{"formula": "NiGeO3 (0001) surface", "sg": "No. 148", "case": "18.2 Å thick film", "xc": "DFT-PBEsol", "surface formation energy [J m-2]": 0.8}
{"formula": "La6ZnBi2 (10-10) surface", "sg": "No. 189", "case": "7.5 Å thick film", "xc": "DFT-PBEsol", "surface formation energy [J m-2]": 0.9}
{"formula": "Ge2Si", "sg": "C2", "case": "(100) surface, 8.3 Å film, hydrogen-capped", "xc": "HISS", "VBM depth below vacuum [eV]": 5.7}
{"formula": "KBa4Bi3O", "sg": "No. 69", "case": "Y at the Ba position, site fraction 1/16", "xc": "DFT-HSE06", "remark": "doubtful: a missing or small moment may come from starting with too little spin, or none", "substitution energy [eV]": 0.5}
{"formula": "Ba2Pd4AuGe3", "sg": "No. 115", "case": "neutral Pd-on-Ge antisite (4-fold site), relative to the pure elements, supercell of 30 atoms", "xc": "r²SCAN+SOC", "remark": "doubtful: it includes the strain energy of another functional's geometry", "E_form [eV]": -0.2}
{"formula": "HfTaTeSSe2", "sg": "C2/m", "xc": "HSE06+D3(BJ)", "N(E) within ~0.4 eV of E_F [states/eV per atom]": 0.282}
{"formula": "Cu2VS4", "sg": "No. 111", "case": "nanosheet, 1 ML", "xc": "r²SCAN+D3(BJ)", "cleavage energy [J m-2]": 0.4}
{"formula": "Bi2TeSe3Cl8", "sg": "No. 1", "xc": "GW (G0W0 from r²SCAN)", "theoretical band-gap energy [eV]": 2.7}